DFT results

A surface Hf atom (bonded to 3 O and 4 F, and to O of the adsorbate; 2.1 Å below the adsorbate-free surface's top heavy atom) beside intact adsorbed MoO2Cl2 on fluorinated monoclinic HfO2(-111), with 18.3 F per nm² (coverage 0.76 per nm²) was studied in r²SCAN+rVV10 (remark: the surface is metastable, as it has a lower form; a bond of the surface opens), where its shortest Hf–O bond length equals 1.97 Å, its largest bond length d(Hf–O) equals 2.31 Å, its shortest Hf–F bond length equals 2.05 Å, its largest bond length d(Hf–F) equals 2.39 Å and its substrate–adsorbate bond distance d(Hf–O) equals 2.18 Å.